{"formula": "TiAl3 on an AlP(110) substrate", "xc": "r2SCAN with HSE06 band edges", "remark": "this method failed its lab check", "electron injection barrier [eV]": 0.61, "hole injection barrier [eV]": 1.65}
{"formula": "substitutional Ga on the Ge site at the NiGe(010)/Ge(001) interface", "case": "1.55×10¹⁴ per cm²", "xc": "HSE06", "remark": "an idealized interface; the same calculation in r2SCAN failed its lab check", "electron injection barrier at the contact [eV]": 0.64, "ΦBp [eV]": 0.11}
{"formula": "BePt/ZrO2", "xc": "r²SCAN", "remark": "a learned potential made the glass", "metal work function after separation from the dielectric [eV]": 4.269, "work of separation W_sep without relaxation [J/m²]": 2.634}
{"formula": "Ir on F-terminated diamond(110)", "xc": "r²SCAN", "interface energy [J/m²]": -1.80}
{"formula": "RbI(100)/c-BN(100) interface", "xc": "r2SCAN+rVV10", "work of interfacial separation [J/m²]": 0.33, "shortest nearest-neighbor distance across the interface [angstrom]": 2.85, "interface dipole potential step ΔV [eV]": -1.03}
{"formula": "substitutional Sb on the Si site at the TiC(111)/4H-SiC(000-1) interface", "case": "3.05×10¹⁴ per cm²", "xc": "r²SCAN", "remark": "a nearly equal site gives another shift; an idealized interface; this method failed its lab check on Si and Ge", "ΔE_seg from 4H-SiC [eV]": -0.20}
{"formula": "SrCaGe(001)/BAs(110) heterojunction", "xc": "r2SCAN+rVV10 with HSE06 band edges", "valence-band offset (SrCaGe minus BAs) [eV]": 0.29, "conduction-band offset (SrCaGe minus BAs) [eV]": -0.61}
{"formula": "Fm-3m TiN(100) on Pnma MgB4(001)", "xc": "r2SCAN+rVV10", "remark": "this method failed a lab check: work of separation", "work of interfacial separation [J/m²]": 1.66}
{"formula": "LaB6(111)/LaYO3(110) interface", "xc": "r2SCAN+rVV10", "shortest nearest-neighbor distance across the interface [angstrom]": 1.52, "interface dipole potential step ΔV [eV]": 2.14}
{"formula": "PtSn on a GaN(10-10) substrate", "xc": "r2SCAN with HSE06 band edges", "remark": "this method failed its lab check", "electron injection barrier [eV]": 1.31, "hole injection barrier [eV]": 1.85}
{"formula": "Ti5Si3 on a GaP(100) substrate", "xc": "r2SCAN with HSE06 band edges", "remark": "this method failed a lab check: a barrier's change between two contacts on one III–V crystal; this method failed a lab check: a barrier's change between two nitrides or other such compounds on Si or Ge", "electron injection barrier [eV]": 1.22, "hole injection barrier [eV]": 1.01}
{"formula": "Fm-3m HfO2(111), distorted by relaxation, on monolayer InSe", "xc": "r2SCAN+rVV10", "remark": "this method missed its lab check", "film material's bulk k-value (static, out-of-plane)": 31.9, "ion-clamped dielectric constant of the film's bulk crystal perpendicular to the film plane": 4.93}
{"formula": "La0.8Dy0.2O1.5/4H-SiC interface", "xc": "dielectric-dependent PBE0", "remark": "a learned potential made the glass; 4f levels left out", "calculated forbidden gap width of the dielectric [eV]": 4.989}
{"formula": "Ir2Si(001)/Sr2Ge(001) interface", "xc": "r2SCAN+rVV10", "shortest nearest-neighbor distance across the interface [angstrom]": 2.48, "interface dipole potential step ΔV [eV]": 2.77}
{"formula": "crystalline Ru3Pt/Al2O3", "xc": "r2SCAN with HSE06 band edges", "remark": "a learned potential made the glass; doubtful", "hole injection barrier [eV]": 3.387}
{"formula": "AlAs0.9375P0.0625/Al0.0625Ga0.9375As on GaAs(001)", "xc": "HSE06 + spin-orbit coupling", "conduction-band offset (Al0.0625Ga0.9375As minus AlAs0.9375P0.0625) [eV]": -0.033, "valence-band offset (AlAs0.9375P0.0625 minus Al0.0625Ga0.9375As) [eV]": -0.580, "calculated bandgap of AlAs0.9375P0.0625 [eV]": 1.987, "calculated bandgap of Al0.0625Ga0.9375As [eV]": 1.373}
{"formula": "NiAs(10-10)/Y2SiO5(11-1) stack", "xc": "r2SCAN+rVV10 with HSE06 band edges", "remark": "this method failed a lab check: a barrier's change between two metals on one substrate", "electron injection barrier [eV]": 2.98, "hole injection barrier [eV]": 3.58}
{"formula": "monolayer WSSe (S side down) on V(110)", "xc": "r2SCAN+rVV10 with HSE06 band edges", "remark": "this method failed a lab check: a barrier's change between two contacts, against spectra", "electron injection barrier [eV]": 0.743, "hole injection barrier [eV]": 1.187}
{"formula": "RuO2(100)/CdO(100) interface", "xc": "r2SCAN+rVV10", "remark": "this method failed a lab check: work of separation", "work of interfacial separation [J/m²]": 0.76}
{"formula": "Sn(100)/YScO3(001) stack", "xc": "r2SCAN+rVV10 with HSE06 band edges", "remark": "this method failed a lab check: a barrier's change between two metals on one substrate", "electron injection barrier [eV]": 2.93, "hole injection barrier [eV]": 3.37}
{"formula": "R3m MoS2(0001) on R-3m Sr2NI(0001)", "xc": "r2SCAN+rVV10", "work of interfacial separation [J/m²]": 0.18, "shortest nearest-neighbor distance across the interface [angstrom]": 3.74, "interface dipole potential step ΔV [eV]": 0.17}
{"formula": "CsS(011)/Ge(110) heterojunction", "xc": "r2SCAN+rVV10 with HSE06 band edges", "valence-band offset (CsS minus Ge) [eV]": -0.91, "conduction-band offset (CsS minus Ge) [eV]": 1.13}
{"formula": "Lu2O3(100)/TbN(100) heterojunction", "xc": "r2SCAN+rVV10 with HSE06 band edges", "remark": "4f levels left out", "valence-band offset (Lu2O3 minus TbN) [eV]": -2.77, "conduction-band offset (Lu2O3 minus TbN) [eV]": 2.22}
{"formula": "amorphous Nb0.9La0.1O2.4 on GaN", "xc": "dielectric-dependent PBE0", "remark": "a learned potential made the glass", "calculated forbidden gap width of the dielectric [eV]": 5.283}